Computed values

* La3AuS6 [P-1], (110) surface, 10.7 Å film: HISS+SOC (remark: doubtful: the cells may differ in a second way, such as a distortion that only some of them made, so their differences needn't come from the stated change) ionization potential 6.2 eV
* Hf6In2S [No. 225], Zn_In center, 1/8 substitution: AM05 (remark: doubtful: it includes the strain energy of another functional's geometry) substitution energy 1.0 eV
* BaTlSb [No. 186], (10-10) slab, slab thickness = 16.7 Å: HSE06 calculated band gap 0.8 eV
* Zr2Zn3 [Fdd2], (100) surface, 9.3 Å film: PET-OMat-S (machine-learned potential) surface energy 1.5 J/m²
* Nb5Pd2 [No. 139], neutral Pd_Nb center (next to 9 Nb and 5 Pd), Nb-rich limit, 35-atom supercell: PET-MAD-S 1.6 (machine-learned potential) defect formation energy 0.8 eV
* Rh5Ni4 [No. 139]: PBEsol transverse speed of sound in a polycrystal 3.239 km/s, elastic Debye temperature 466.9 K
* NiPt3TiSi3 [No. 35]: SOGGA density of states within about 0.4 eV of the Fermi level 0.542 states/eV per atom
* MgCdZn4O6 [No. 143], neutral Va_O center (next to 1 Cd, 1 Mg and 2 Zn), 36-atom simulation cell: r2SCAN mean outward shift of the defect site's first shell of neighbours -0.158 Å, largest shift of a host atom 0.400 Å
* V3Mo [No. 225], neutral Va_V center (next to 4 Mo and 4 V), 32-atom simulation cell: r2SCAN mean outward shift of the defect site's first shell of neighbours -0.111 Å, largest shift of a host atom 0.117 Å
* Cu2NiO3 [No. 59]: r2SCAN (remark: not the ground state) energy of formation -0.8 eV per atom
* Rb2MgFeH6 [No. 164]: MACE-MPA-0+D3(BJ) (machine-learned potential) (remark: without LO-TO splitting) top optical phonon 1525 cm⁻¹
* MnPt3O8, Cr_Pt center in a sheet, 1/9 substitution: LDA+U ionization potential 7.4 eV
* NbPtCu [No. 187], (11-20) slab, slab thickness = 4.3 Å: LDA work function 5.0 eV
* Ta2PdSe6 [No. 12], P_Se center (site 2 of 3), 1/18 substitution: rVV10 substitution energy 1.2 eV
* Pb8Sn2S5Te5 [P1]: PBEsol lattice constant a 4.340 Å, lattice constant b 8.633 Å, lattice constant c 16.25 Å
* Cs2NbSeCl5 [I4mm]: HSE06 calculated smallest direct gap 2.822 eV, hole mass (harmonic mean over directions) 1.660 m_e
* Mg7YZn5 [No. 5]: PBEsol density of states within about 0.4 eV of the Fermi level 0.332 states/eV per atom
* Na2Ti6O13 [No. 12], neutral Ti_Na center, 42-atom simulation cell: PBEsol net spin moment of the cell 2.994 μB, largest spin moment on one atom 0.927 μB
* Pt3Al [No. 221], Mo_Al center, 1/8 substitution: LDA density of states within about 0.4 eV of the Fermi level 0.547 states/eV per atom
* Zr3Al2 [No. 136], (100) slab, slab thickness = 15.2 Å: r2SCAN density of states within about 0.2 eV of the Fermi level 1.085 states/eV per atom
* SrCo3Ge2 [P6/mmm], Al substituting for Ge, 1 in 12: PBEsol substitution energy 0.5 eV
* At2BrCl5 [No. 8]: HSE06+D3(BJ) (remark: doubtful: it relaxed to a cell whose proportions differ from the given one's by over 8%) volume 32 Å³ per atom
* CoPSe [No. 198], (001) slab, slab thickness = 11.0 Å: LDA electron affinity 5.0 eV
* CdZn3Se2Te2 [R3m]: r²SCAN+D4 energy of formation -0.7 eV per atom
* CoCu5Al4 [No. 12]: BEEF-vdW (remark: doubtful: it includes the strain energy of another functional's geometry) energy of formation -0.1 eV per atom
* GaAl2PSb2 [No. 44], (100) slab, slab thickness = 10.5 Å: LDA ionization potential 5.2 eV
* antiperovskite Sr3SnO: LDA volume 25 Å³ per atom
* In5GaSe3S3 [No. 1], neutral In_i center, vs. pure elements, 36 atoms/cell: r²SCAN+D3(BJ) defect formation energy 1.7 eV
* RhPd3As8 [No. 148]: r²SCAN-L (remark: doubtful: it includes the strain energy of another functional's geometry) energy of formation -0.3 eV per atom
* AsO2, P_O center (site 1 of 3) in a sheet, 1/16 substitution: PBEsol calculated widest gap near the Fermi level 1.756 eV, calculated gap between filled and empty levels 0.841 eV
* Ba3Cu2Fe2O5Se2 [No. 69], Zn_Cu center, 1/4 substitution: PBEsol (remark: not the ground state; doubtful: it relaxed to a cell whose proportions differ from the given one's by over 8%) substitution energy -0.4 eV
* HfSnPtS6, atomically thin sheet: HSE12 ionization potential 7.4 eV